VASP (PBEsol) with Borisov's relation predicts that Al–0.3 at.% Ca alloy (46 nm grain size, Σ5(310) GBs) has an activation energy for self-diffusion in the solute-decorated grain boundary of 1.31 eV, a grain-interior solute concentration of 0.024 at%, an E_seg of -1.36 eV and a log₁₀ of the time to failure in hours of 3.61. PBE predicts that Cu–0.1 at.% Zr alloy (140 nm grain size, Σ5(310) GBs) has an activation energy for self-diffusion in the solute-decorated grain boundary of 1.36 eV and an E_seg of -1.80 eV.